DFT results

According to r2SCAN, AlBO₃ (aluminum orthoborate) (Cmcm, no. 63) has a total magnetic moment per atom of 0.00 Bohr magnetons per atom.

At the r2SCAN level, Cs₄Pt₃S₅ (R3̄c, no. 167) shows a total magnetic moment per atom of 0.00 Bohr magnetons per atom.

According to r2SCAN+rVV10, ZnAlAsSe (P3̄m1, no. 164) has a total magnetic moment per atom of 0.00 Bohr magnetons per atom.

At the r2SCAN level, La3AlO5 (P4/mmm) shows a total magnetic moment per atom of 0.00 Bohr magnetons per atom.

According to rev-vdW-DF2, ScTeI (Pmmn, no. 59) has a total magnetic moment per atom of 0.00 Bohr magnetons per atom.

At the r2SCAN level, delta′-dititanium nitride (I4₁/amd, no. 141) shows a total magnetic moment per atom of 0.00 Bohr magnetons per atom.

According to r2SCAN+rVV10, LiCdBS₃ (Cc, no. 9) has a total magnetic moment per atom of 0.00 Bohr magnetons per atom.

According to r2SCAN, Ga₃GeO₆ (Ia3̄, no. 206) has a total magnetic moment per atom of 0.00 Bohr magnetons per atom.

At the r2SCAN+U level, Fe2Al2Sb2O9 (Pbam) shows a total magnetic moment per atom of 0.00 Bohr magnetons per atom.

According to rev-vdW-DF2, Ta4BTe4 (Pbam) has a total magnetic moment per atom of 0.00 Bohr magnetons per atom.

According to r2SCAN+rVV10, ordered ZrTe₀.₂₅S₂.₇₅ (Pm, no. 6) has a total magnetic moment per atom of 0.00 Bohr magnetons per atom.

According to HSE06, K₄BC₇SCl (P3m1, no. 156) has a total magnetic moment per atom of 0.00 Bohr magnetons per atom.